First-principles data

When F<sub>i</sub>-Au<sub>Si</sub> in diamond cubic Si (charge -1, spin 1/2, about Cs symmetry, nucleus: Si with 4 Si at 2.35 to 2.36 Å, 3.79 Å from the atom with the most spin) is calculated with HSE06 (remark: sensitive to the k-mesh; the isotropic part lacks core polarization), the isotropic HFCC of ²⁹Si is -27.9 MHz and the axial spin-dipolar term b of the ²⁹Si A-tensor (A∥ = a<sub>iso</sub> + 2b) is -3.85 MHz.